formula  space group  functional  remark  maximum zone-center phonon frequency (no LO-TO splitting) [cm⁻¹]
RuRh2Pt  I4/mmm  DFT (PBEsol)  without LO-TO splitting  217
orthorhombic TiPtCu2  Cmcm  SevenNet-0 (machine-learned potential)  without LO-TO splitting  179